amorphous Ga2O3, Ga atom (bonded to 4 O; 2.79 Å from the defect) at an O vacancy holding two H (charge 0; as two H on metals; the missing O was bonded to 3 Ga; nearest metals Ga at 1.8 Å, Ga at 1.8 Å, Ga at 2.5 Å, Ga at 3.1 Å and Ga at 3.5 Å) | HSE06 on r²SCAN geometries (remark: such values missed their lab check; a learned potential made the glass) | ⁷¹Ga QCC (C_Q) -20.5 MHz
low-density amorphous InGaZnO₄ (4.75 g/cm³), Ga atom (bonded to 4 O at 1.83 to 1.90 Å) (the higher in coupling of 2 such), quenched structure 3, no defects | r²SCAN with semicore states (remark: such values missed their lab check; a learned potential made the glass; the sign means little, as η is near 1) | ⁷¹Ga QCC (C_Q) -19.6 MHz